Calculated properties

Within r²SCAN on HSE06 geometries, the N_O–Zn_Sn center in rutile SnO2 (charge 0, spin 1/2, about C1 symmetry, nucleus: Sn with 6 O at 2.02 to 2.27 Å, 3.12 Å from the atom with the most spin) is found to have a net spin within the atom's Voronoi cell of 0.011 electrons.
Ca_Al in AlSb was studied in r²SCAN+rVV10 with HSE06 band edges (remark: this method missed its lab check on levels), where its no-phonon line energy for electron trapping by the defect in charge state 0 equals 1.37 eV.
Within binary-encounter-Bethe (BEB) theory on G0W0 levels//ωB97X-D3(BJ), gaseous SF4Br (name: bromotetrafluorosulfur) (remark: not checked against measurements; a species has a lower, rearranged form) is found to have an energy of the electron-impact ionisation cross-section maximum of 97 eV.
The etch step (*O)SiF3 + HF(g) + NH3(g) → *OH + NH3(g) + SiF4(g) (HF breaking the last Si-O back bond, with NH3 as the proton's relay; once the site has reacted with 2 HF) on a-SiO2 slab carrying 1.4 free OH per nm² of surface (at the silicon atom originally bound to fluorine at 1.56, 1.57 and 1.58 Å and to oxygen at 1.59 Å, with the 1.59 Å bond being cleaved, 1.45 nm² slab model) was studied in RPBE//r²SCAN+rVV10 (remark: not checked against measurements; one patch of a glass that a learned potential made; one site of one small amorphous model; the surface is metastable, as it has a lower form), where its combined adsorption energy E_ads of both molecules in the pre-reaction complex (negative if favourable) equals -0.39 eV, its reaction energy ΔEr (free reactants → free products) equals -0.39 eV, its reaction energy E_rxn (separated reactants to separated products, best of the sites sampled) equals -0.47 eV, its E(adsorbed products) − E(separated reactants) equals -0.42 eV and its energy required to desorb both gaseous products equals 0.03 eV.
Within HISS, a C vacancy near the interface of SiO2 on 4H-SiC(1-100) (2.0 Å into the 4H-SiC from interface 1, at a site bonded to 4 Si) (remark: one site in one model; the defect moves or rebonds away from this site; includes a wider rearrangement of the stack; the same calculation in HSE06 missed its lab check) is found to have a U_eff = E(q+1) + E(q−1) − 2E(q) at q = +1 of 0.69 eV.
Within DD-PBE0 on r²SCAN geometries, interstitially incorporated Mo in amorphous WO3 (q = +6, midgap Fermi level, mean over the most stable site in each supercell) (remark: not checked against measurements; a learned potential made the glass; the glass settled further in some cells) is found to have a solution energy relative to a free molybdenum atom of -14.89 eV.
[Ce(HSO4)(H2O)8]3+ (solvent: water) (tricapped trigonal prismatic, singlet, ligand bound by 1 sulfuryl O, protonated at sulfuryl O; ligand, in any protonation state: sulfate) was studied in B3LYP-D4/C-PCM with no outer waters, where its d(Ce–O_sulfuryl) equals 2.312 angstrom, its shortest Ce–O(aqua) bond length equals 2.420 angstrom and its longest Ce–O(H2O) bond equals 2.573 angstrom.
Within rev-vdW-DF2, the reaction Al(N(CH3)2)3* → Al(N(CH3)2)2* + N(CH3)2* on Al-terminated Ni2Al3(10-11) is found to have an Al-N bond length in the transition state (breaking bond) of 2.92 angstrom, a TS imaginary mode frequency with a frozen slab (absolute value) of 90 1/cm, a q_ads(TS), net Bader charge of -1.18 e and a ZPE correction to Ea,fwd of -0.06 eV.
Within r²SCAN+rVV10, the reaction HBr(g) → Br(surface) + 1/2 H2(g) on initially bare InP(110), after adsorbing 2.7 Br per nm² (1.47 nm² cell) (remark: this method missed its lab check on metals; a rebuilt layer, which a real surface needn't reach) is found to have a ΔEr averaged over coverage from 0 to this value of -1.30 eV.
a free-standing (10-10) film of hexagonal La2O3, space group P-3m1, 8 cation layers thick (orientation given in the axes of a 3.9 × 3.9 × 6.1 Å cell, both faces clean) was studied in r²SCAN+rVV10 (remark: not checked against measurements), where its mean Bader charge of the cations in cation layer 7 from the higher-vacuum-level face equals 2.08 e and its mean Bader charge of the cations in cation layer 8 from the higher-vacuum-level face equals 2.05 e.
Al(CH3)2Cl on Al3Ta(110) with Al termination and an I precoverage of 5.7 per nm² (surface cell area 1.4 nm²) was studied in r²SCAN+rVV10//rev-vdW-DF2 (remark: the same calculation in rev-vdW-DF2 missed its lab check on clean surfaces; it binds differently on the clean surface), where its change in adsorbate binding energy from the clean surface (positive = weakened, negative = strengthened) equals 0.62 eV.
Within LAK on r²SCAN geometries, an O atom (bonded to 1 Ga and 2 Zn; 3.54 Å from the defect) at an O vacancy holding one H (charge -1; as H on metal; the missing O was bonded to 2 Ga and 1 Zn; nearest metals Ga at 1.7 Å, Ga at 2.0 Å, Zn at 2.2 Å, Ga at 3.6 Å and Ga at 3.6 Å) in Ga-Zn-O in the amorphous phase (Ga:Zn at. ratio 1:1) (remark: such values missed their lab check; a learned potential made the glass; metals trap two of the electrons) is found to have a C_Q(¹⁷O) of 4.34 MHz.